Simulation summary

Task: estimate the LAK + Boltzmann transport result for fcc Ir(111) roughened by a compact island of about half a monolayer of its own atoms (surface area per cell: 102 Å²) (remark: the same calculation in r2SCAN missed its lab check).
Answer: 1 − p, with p the Fuchs specularity parameter (0 for specular reflection) 0.831 and excess resistivity × film thickness per surface, thick-film limit 4.92 μΩ cm nm

Q: What does PBEsol + Boltzmann transport give for the aluminum-terminated CsCl-type NiAl(111) surface after adsorption of one nitrogen atom per cell (surface area per cell: 128 Å²) (remark: the same calculation in r2SCAN missed its lab check on pure metals)?
A: The 1 − p, with p the Fuchs specularity parameter (0 for specular reflection) is 0.829, the excess resistivity × film thickness per surface, thick-film limit is 12.97 μΩ cm nm, the diffuse-scattering cross-section of a single defect is 8.2 Å² and the excess ρ·t over the clean surface for a normalized defect density of 1 nm⁻² is 1.28 μΩ cm nm.

Q: What does LAK + Boltzmann transport give for Si-terminated MnP-type RhSi(001) with a flat, clean surface (cut with its top layer 0.93 Å above the next (Rh) layer, primitive surface cell) (remark: the same calculation in r2SCAN missed its lab check on pure metals)?
A: The 1 − p, with p the Fuchs specularity parameter (0 for specular reflection) is 0.253, the current-direction-averaged slope of film resistivity versus inverse thickness per surface, thick-film limit is 36.01 μΩ cm nm, the surface-scattering contribution to the resistivity–thickness product per surface, thick-film limit, current along [010] is 4.15 μΩ cm nm, the surface-scattering contribution to the resistivity–thickness product per surface, thick-film limit, current along [100] is 67.88 μΩ cm nm, the surface diffuseness 1 − p of the unrelaxed structure (0 = fully specular) is 0.323 and the dρ/d(1/t) per surface in the thick-film limit for specularity parameter p = 0 is 142.39 μΩ cm nm.

Task: estimate the PBEsol + Boltzmann transport result for fcc Cu(111) with 5.6 nm⁻² of N, randomly deposited and then annealed (2-sample average, 89 Å² lateral cell) (remark: the same calculation in r2SCAN missed its lab check; some of the deposited atoms didn't stay).
Answer: 1 − p, with p the Fuchs specularity parameter (0 for specular reflection) 0.883 and excess resistivity × film thickness per surface, thick-film limit 10.20 μΩ cm nm

Task: estimate the LAK + Boltzmann transport result for Si-terminated C49 HfSi2(010) with a flat, clean surface (cut with its top layer 2.10 Å above the next (Hf) layer, primitive surface cell) (remark: the same calculation in r2SCAN missed its lab check on pure metals).
Answer: 1 − p, with p the Fuchs specularity parameter (0 for specular reflection) 0.049, current-direction-averaged slope of film resistivity versus inverse thickness per surface, thick-film limit 1.06 μΩ cm nm, surface-scattering contribution to the resistivity–thickness product per surface, thick-film limit, current along [001] 0.23 μΩ cm nm, surface-scattering contribution to the resistivity–thickness product per surface, thick-film limit, current along [100] 1.88 μΩ cm nm, surface diffuseness 1 − p of the unrelaxed structure (0 = fully specular) 0.038 and dρ/d(1/t) per surface in the thick-film limit for specularity parameter p = 0 21.63 μΩ cm nm

Task: estimate the LAK + Boltzmann transport result for fcc Rh(100) roughened by a two-layer-high mound of about one monolayer of its own atoms (116 Å² surface cell) (remark: the same calculation in r2SCAN missed its lab check).
Answer: 1 − p, with p the Fuchs specularity parameter (0 for specular reflection) 0.981 and excess resistivity × film thickness per surface, thick-film limit 6.47 μΩ cm nm

Q: What does r2SCAN + Boltzmann transport give for Al-terminated C2/m CuAl(001) under a thin melt-quenched SiO2 layer (layer of 39 atoms per nm², mean of 2 samples, cut with its top layer 0.22 Å above the next (Al) layer, termination variant 1, 146 Å² surface cell, cell with β = 125°) (remark: this method missed its lab check on pure metals; a learned potential made the layer; the bare face reconstructs in this cell)?
A: The 1 − p, with p the Fuchs specularity parameter (0 for specular reflection) is 0.821, the current-direction-averaged slope of film resistivity versus inverse thickness per surface, thick-film limit is 19.24 μΩ cm nm, the surface-scattering contribution to the resistivity–thickness product per surface, thick-film limit, current along [010] is 15.77 μΩ cm nm and the surface-scattering contribution to the resistivity–thickness product per surface, thick-film limit, current along [100] is 22.72 μΩ cm nm.

Task: estimate the r2SCAN + Boltzmann transport result for the (110) surface of fluorite CoSi2 with one Cl adatom per cell (surface area per cell: 120 Å²) (remark: this method missed its lab check on pure metals; the bare face reconstructs in this cell).
Answer: 1 − p, with p the Fuchs specularity parameter (0 for specular reflection) 0.520, current-direction-averaged slope of film resistivity versus inverse thickness per surface, thick-film limit 9.02 μΩ cm nm, surface-scattering contribution to the resistivity–thickness product per surface, thick-film limit, current along [1-10] 7.64 μΩ cm nm, surface-scattering contribution to the resistivity–thickness product per surface, thick-film limit, current along [001] 10.46 μΩ cm nm, diffuse-scattering cross-section of a single defect 26.4 Å² and excess ρ·t over the clean surface for a normalized defect density of 1 nm⁻² 4.58 μΩ cm nm

Task: estimate the LAK + Boltzmann transport result for one nitrogen atom per cell adsorbed on CsCl-type RhAl(110) (surface area per cell: 100 Å²) (remark: the same calculation in r2SCAN missed its lab check on pure metals; a wider cell would probably scatter more).
Answer: 1 − p, with p the Fuchs specularity parameter (0 for specular reflection) 0.273, current-direction-averaged slope of film resistivity versus inverse thickness per surface, thick-film limit 8.01 μΩ cm nm, surface-scattering contribution to the resistivity–thickness product per surface, thick-film limit, current along [001] 7.27 μΩ cm nm, surface-scattering contribution to the resistivity–thickness product per surface, thick-film limit, current along [1-10] 9.05 μΩ cm nm, diffuse-scattering cross-section of a single defect 17.4 Å² and excess ρ·t over the clean surface for a normalized defect density of 1 nm⁻² 5.11 μΩ cm nm

Task: estimate the r2SCAN + Boltzmann transport result for fcc Ir(111) under a thin melt-quenched Si3N4 layer (layer of 48 atoms per nm², mean of 2 samples, 102 Å² surface cell) (remark: this method missed its lab check; a learned potential made the layer).
Answer: 1 − p, with p the Fuchs specularity parameter (0 for specular reflection) 0.807 and excess resistivity × film thickness per surface, thick-film limit 4.73 μΩ cm nm

Task: estimate the PBEsol + Boltzmann transport result for F/Mo(211) (bcc) with one F adatom per cell (surface area per cell: 146 Å²) (remark: the same calculation in r2SCAN missed its lab check).
Answer: 1 − p, with p the Fuchs specularity parameter (0 for specular reflection) 0.505, current-direction-averaged slope of film resistivity versus inverse thickness per surface, thick-film limit 5.62 μΩ cm nm, surface-scattering contribution to the resistivity–thickness product per surface, thick-film limit, current along [1-1-1] 4.77 μΩ cm nm, surface-scattering contribution to the resistivity–thickness product per surface, thick-film limit, current along [01-1] 6.48 μΩ cm nm, diffuse-scattering cross-section of a single defect 11.4 Å² and excess ρ·t over the clean surface for a normalized defect density of 1 nm⁻² 1.27 μΩ cm nm

Task: estimate the LAK + Boltzmann transport result for the aluminum-terminated (110) face of theta-phase CuAl2 after adsorption of one silicon atom per cell (cut with its top layer 1.35 Å above the next (Al) layer, termination variant 1, 163 Å² surface cell) (remark: the same calculation in r2SCAN missed its lab check on pure metals).
Answer: 1 − p, with p the Fuchs specularity parameter (0 for specular reflection) 0.578, current-direction-averaged slope of film resistivity versus inverse thickness per surface, thick-film limit 7.77 μΩ cm nm, surface-scattering contribution to the resistivity–thickness product per surface, thick-film limit, current along [001] 7.21 μΩ cm nm, surface-scattering contribution to the resistivity–thickness product per surface, thick-film limit, current along [1-10] 8.34 μΩ cm nm, diffuse-scattering cross-section of a single defect 30.6 Å² and excess ρ·t over the clean surface for a normalized defect density of 1 nm⁻² 4.11 μΩ cm nm

Q: What does r2SCAN + Boltzmann transport give for Si-terminated CrB-type YSi(110) with a flat, clean surface (cut with its top layer 0.60 Å above the next (Si) layer, primitive surface cell) (remark: this method missed its lab check on pure metals)?
A: The 1 − p, with p the Fuchs specularity parameter (0 for specular reflection) is 0.585, the current-direction-averaged slope of film resistivity versus inverse thickness per surface, thick-film limit is 17.50 μΩ cm nm, the surface-scattering contribution to the resistivity–thickness product per surface, thick-film limit, current along [001] is 1.52 μΩ cm nm, the surface-scattering contribution to the resistivity–thickness product per surface, thick-film limit, current along [1-10] is 33.52 μΩ cm nm, the surface diffuseness 1 − p of the unrelaxed structure (0 = fully specular) is 0.584 and the dρ/d(1/t) per surface in the thick-film limit for specularity parameter p = 0 is 29.92 μΩ cm nm.

Q: What does PBEsol + Boltzmann transport give for fluorite AuAl2(110) with one adsorbed O atom per cell (153 Å² surface cell) (remark: the same calculation in r2SCAN missed its lab check on pure metals; the bare face reconstructs in this cell)?
A: The 1 − p, with p the Fuchs specularity parameter (0 for specular reflection) is 0.455, the current-direction-averaged slope of film resistivity versus inverse thickness per surface, thick-film limit is 7.99 μΩ cm nm, the surface-scattering contribution to the resistivity–thickness product per surface, thick-film limit, current along [1-10] is 7.13 μΩ cm nm, the surface-scattering contribution to the resistivity–thickness product per surface, thick-film limit, current along [001] is 8.82 μΩ cm nm, the diffuse-scattering cross-section of a single defect is 25.5 Å² and the excess ρ·t over the clean surface for a normalized defect density of 1 nm⁻² is 4.48 μΩ cm nm.

Q: What does LAK + Boltzmann transport give for clean, atomically flat CsCl-type OsAl(110) surface ((1×1) surface cell) (remark: the same calculation in r2SCAN missed its lab check on pure metals; the bare face reconstructs in a wider cell)?
A: The 1 − p, with p the Fuchs specularity parameter (0 for specular reflection) is 0.472, the current-direction-averaged slope of film resistivity versus inverse thickness per surface, thick-film limit is 5.23 μΩ cm nm, the surface-scattering contribution to the resistivity–thickness product per surface, thick-film limit, current along [001] is 0.57 μΩ cm nm, the surface-scattering contribution to the resistivity–thickness product per surface, thick-film limit, current along [1-10] is 9.86 μΩ cm nm, the surface diffuseness 1 − p of the unrelaxed structure (0 = fully specular) is 0.448 and the dρ/d(1/t) per surface in the thick-film limit for specularity parameter p = 0 is 11.08 μΩ cm nm.

Task: estimate the r2SCAN + Boltzmann transport result for hcp Ru(10-10) with one adsorbed N atom per cell (cut with its top layer 0.78 Å above the next, 92 Å² surface cell) (remark: this method missed its lab check).
Answer: 1 − p, with p the Fuchs specularity parameter (0 for specular reflection) 0.726, current-direction-averaged slope of film resistivity versus inverse thickness per surface, thick-film limit 4.91 μΩ cm nm, surface-scattering contribution to the resistivity–thickness product per surface, thick-film limit, current along [1-210] 6.30 μΩ cm nm, surface-scattering contribution to the resistivity–thickness product per surface, thick-film limit, current along [0001] 3.52 μΩ cm nm, diffuse-scattering cross-section of a single defect 25.1 Å² and excess ρ·t over the clean surface for a normalized defect density of 1 nm⁻² 1.70 μΩ cm nm